First-principles data

[HSE] rhombohedral intermetallic ScIr2Ga4 (No. 166), (0001)-oriented surface, 20.7 Å film: density of states within about 0.2 eV of the Fermi level = 0.377 states/eV per atom
[GGA-PBEsol] YNiAl4Ge2 (R-3m): lowest optical phonon at the zone centre (negative if imaginary) = 91.30 cm⁻¹